1. RhNb (P2/m): r2SCAN+SOC DOS within ~0.4 eV of EF 0.924 states/eV per atom
2. V2Ta2C3 (P-1), Zr-on-Ta substitution, 1 in 10: GGA-PBEsol DOS within ~0.4 eV of EF 0.489 states/eV per atom
3. Mg4IrRh3 (R-3m): WC DOS within ~0.4 eV of EF 0.807 states/eV per atom
4. NiPt2Fe2Mn (P4/mmm), Al-on-Fe substitution (site 3 of 3), 1 in 16: GGA-PBEsol (remark: not the ground state) DOS within ~0.4 eV of EF 0.998 states/eV per atom, spin polarization near the Fermi level -31.27 %, net μ_spin per cell 78.97 μB, maximum site-projected spin moment 3.247 μB
5. Ti2ScBa3O9 (P-3m1): DFT-LDA DOS within ~0.4 eV of EF 0.566 states/eV per atom, maximum site-projected spin moment 0.000 μB
6. Ti2Sn3S6Se4 (P-1), Cl substituting for S (next to 1 Ti), 1 in 12: HSE06+D3(BJ) DOS within ~0.4 eV of EF 0.080 states/eV per atom
7. D019 SnFe3, Si-on-Sn substitution, 25% Si: r²SCAN DOS within ~0.4 eV of EF 0.552 states/eV per atom, spin polarization near the Fermi level -32.44 %, net μ_spin per cell 31.24 μB, maximum site-projected spin moment 2.761 μB
8. inverse trirutile V2WO6, As-on-vanadium substitution, 1 in 8: r2SCAN+D3(BJ)-ATM DOS within ~0.4 eV of EF 0.279 states/eV per atom, spin polarization near the Fermi level 98.93 %, net μ_spin per cell 14 μB, maximum site-projected spin moment 1.687 μB